Crystal, Space group, Case, Method, Strain normal to the (0001) plane [%]
NiFeSi₂O₆, No. 148, +1% biaxial strain in the (0001) plane, GGA-PBE, -0.929
Nb₂LiNaO₆, No. 146, -3.6% biaxial strain in the (0001) plane, GGA-PBEsol, 2.545
Mg₈S₄Se₃Te, No. 156, +2.25% biaxial strain in the (0001) plane, GGA-PBE, -1.722
Ge₂SbInTe₅, No. 156, -2.4% biaxial strain in the (0001) plane, r2SCAN+rVV10, 3.269